Simulation summary

Task: estimate the DFT-r2SCAN result for TiFeBe4 in P-6m2.
Answer: density ρ 3.76 g/cm^3, E_coh 4.24 eV atom⁻¹ and DOS(EF) 0.12 per eV per atom

Q: What does r2SCAN+rVV10 fit to orders give for NbVO4 in I41md (transition: Curie)?
A: The mean-field TC from exchange constants fitted to the energies of magnetic configurations is 205 K, the θCW (fit to energies of magnetic configurations) is 205 K, the magnon bandwidth from energy mapping is 111 meV and the magnon stiffness by total-energy mapping analysis is 68 meV Å².

Task: estimate the r2SCAN+rVV10 result for cubic K2SnCl6 in Fm-3m.
Answer: density ρ 2.82 g/cm^3, energy above the convex hull of competing phases 6 meV per atom and E_coh 3.25 eV atom⁻¹
In the lab, it shows a density of 2.7 g/cm³ (specific gravity).

Q: What does DFT-r2SCAN give for CuF6In in R-3, No. 148?
A: The ΔHf is -2.22 eV atom⁻¹.

Q: What does DFT-PBE give for PbS in I41/a, No. 88?
A: The calculated band gap is 1.92 eV.
In experiments on PbS (phase not stated), the band gap is 0.41 eV (bulk crystal).

Task: estimate the PBEsol+U+V (U and V by linear response) result for InMn2O4 in Imma, No. 74 (element: Mn).
Answer: maximum local magnetic moment (PBEsol+U+V) 4.00 Bohr magnetons

Q: What does r2SCAN+rVV10 give for 1T-Li2MnO2?
A: The largest atomic magnetic moment is 4.21 Bohr magnetons, the μ0M is 0.00 T and the ferromagnetic stabilization energy relative to the lowest competing magnetic order is -34.7 meV per magnetic atom.

Q: What does DFT-r2SCAN give for Au4In4Tl in I422, No. 97?
A: The density ρ is 10.31 g/cm^3, the E_coh is 2.96 eV atom⁻¹ and the DOS(EF) is 0.38 per eV per atom.